{"compound": "Ni(Me-amd) adsorbed on Al/Ni-terminated NiAl(110) precovered with 12.8 Al per nm²", "system": "0.94 nm² cell, Me-amd: N,N'-dimethylacetamidinate", "method": "r2SCAN+rVV10//rev-vdW-DF2", "remark": "the same calculation in rev-vdW-DF2 missed its lab check on clean surfaces", "formation energy relative to Ni(s), CH4(g), NH3(g) and H2(g) [eV]": 2.64, "shift in adsorption energy vs. the clean surface (positive if weaker) [eV]": -1.95}